crystal, theory, cohesive energy [eV/atom]
hexagonal Al4SiC4, DFT-r2SCAN, 5.59